Relaxed structures from a DFT study of these cases:
- bulk wurtzite Al0.67Sc0.33N; ordered alloy with zigzag chains of the rarer cation, stress-free
- bulk fcc Pt; stress-free
- a shorted capacitor of wurtzite Al0.67Sc0.33N (0001) between Pt(111) electrodes; 8 cation planes thick, ordered alloy with zigzag chains of the rarer cation, fcc Pt strained to fit the film, abrupt single-domain model

They can include metastable forms, forms that only their symmetry keeps from distorting, and reference structures, such as a clean host or a free molecule. Many lattices were held, and may come from another functional. Learned potentials proposed many of the starting structures, and made any amorphous part.

A periodic stack of film and electrode (16 Al, 24 N, 16 Pt, 8 Sc and 4 Ta atoms), relaxed in r2SCAN+rVV10 with its third lattice vector free:
68
Lattice="5.6364 0 0 -2.8182 4.9051 0 0.5516 0.7932 31.7563" pbc="T T T"
Al 2.822 1.679 0.013
Al 0.003 3.245 0.014
N 2.895 1.788 1.895
N 0.076 3.134 1.895
N 2.667 4.914 2.01
Sc -0.896 4.914 2.387
Al 4.681 1.677 2.467
Al 1.863 3.246 2.466
N 4.607 1.782 4.352
N 1.788 3.14 4.352
N -0.807 4.913 4.554
Al 2.826 1.692 4.945
Al 0.008 3.229 4.945
Sc 2.743 4.913 4.877
N 2.903 1.791 6.829
N 0.085 3.128 6.829
N 2.668 4.912 7.035
Sc -0.876 4.912 7.333
Al 4.679 1.69 7.431
Al 1.86 3.229 7.432
N 4.602 1.788 9.311
N 1.784 3.129 9.311
N -0.801 4.911 9.505
Sc 2.745 4.912 9.819
Al 2.825 1.689 9.908
Al 0.007 3.229 9.908
N 2.902 1.791 11.786
N 0.084 3.127 11.786
N 2.666 4.912 12.003
Sc -0.87 4.912 12.293
Al 4.674 1.696 12.394
Al 1.857 3.223 12.394
N 4.593 1.805 14.274
N 1.776 3.115 14.275
N -0.785 4.913 14.461
Sc 2.748 4.913 14.728
Al 2.824 1.686 14.886
Al 0.005 3.234 14.883
N 2.893 1.804 16.784
N 0.076 3.117 16.779
N 2.615 4.913 16.846
Al 1.861 3.265 17.341
Sc -0.934 4.912 17.335
Al 4.681 1.658 17.353
Ta 1.956 4.914 19.946
Ta 3.326 2.433 19.989
Ta 0.49 2.469 19.998
Ta -0.889 4.908 20.219
Pt 1.917 3.283 22.186
Pt 0.487 0.841 22.261
Pt 3.358 0.832 22.256
Pt -0.899 3.247 22.266
Pt 0.523 2.472 24.594
Pt 3.325 2.456 24.591
Pt -0.888 4.915 24.582
Pt 1.926 4.893 24.584
Pt 4.69 1.613 26.816
Pt 1.942 1.69 26.846
Pt 3.388 4.044 26.821
Pt 0.524 4.1 26.886
Pt 0.503 0.806 28.859
Pt -0.805 3.126 29.173
Pt 2.016 3.386 29.18
Pt 3.155 0.783 29.267
N -0.52 2.653 31.19
N 2.3 3.861 31.195
N 2.651 0.803 31.381
Sc 6.135 0.804 31.524

A periodic stack of film and electrode (16 Al, 24 N, 16 Pt, 8 Sc and 4 Ta atoms), relaxed in r2SCAN+rVV10 with its third lattice vector free:
68
Lattice="5.6364 0 0 -2.8182 4.9051 0 2.7543 1.0105 31.5492" pbc="T T T"
N 3.018 1.863 1.766
N 0.194 3.093 1.763
N 2.733 4.931 2.103
Sc -0.779 4.931 2.294
Al 4.762 1.72 2.473
Al 1.943 3.237 2.469
N 4.676 1.826 4.324
N 1.857 3.127 4.321
N -0.695 4.929 4.437
Sc 2.845 4.928 4.814
Al 2.903 1.693 4.946
Al 0.085 3.26 4.946
N 2.969 1.795 6.813
N 0.151 3.157 6.813
N 2.748 4.928 6.956
Al 4.756 1.698 7.425
Al 1.937 3.254 7.425
Sc -0.814 4.928 7.384
N 4.68 1.799 9.298
N 1.862 3.151 9.298
N -0.731 4.927 9.508
Al 2.902 1.71 9.932
Al 0.085 3.24 9.932
Sc 2.814 4.927 9.883
N 2.983 1.812 11.802
N 0.166 3.138 11.802
N 2.74 4.927 12.004
Sc -0.795 4.927 12.345
Al 4.755 1.708 12.443
Al 1.937 3.242 12.446
N 4.682 1.808 14.313
N 1.865 3.142 14.317
N -0.711 4.927 14.456
Sc 2.841 4.931 14.845
Al 2.903 1.691 14.939
Al 0.082 3.257 14.936
N 2.967 1.788 16.814
N 0.15 3.161 16.812
N 2.734 4.936 16.961
Al 1.941 3.26 17.428
Al 4.751 1.701 17.459
Sc -0.814 4.922 17.489
Pt 4.534 2.667 19.817
Pt 1.73 2.693 19.855
Pt 0.33 5.133 19.921
Pt 3.128 5.149 19.853
Pt 5.944 1.85 22.156
Pt 3.136 1.861 22.176
Pt 1.737 4.297 22.182
Pt 4.538 4.306 22.151
Pt 4.556 1.028 24.435
Pt 7.368 1.035 24.425
Pt 3.152 3.485 24.427
Pt 5.954 3.486 24.407
Pt 1.742 2.668 26.74
Pt 4.577 2.665 26.757
Pt 0.339 5.147 26.765
Pt 3.144 5.116 26.767
Ta 7.361 1.017 28.929
Ta 3.168 3.458 28.921
Ta 5.971 3.538 28.925
Ta 4.587 1.039 29.023
N 1.725 2.796 30.633
N 4.545 4.194 30.68
N 4.775 1.046 31.284
Sc 8.365 1.041 31.516
Al 5.598 2.701 31.472
Al 2.781 4.293 31.467
